- CaAu4Sn (space group F-43m): DFT-r2SCAN average volume per atom 20.6 Å^3/atom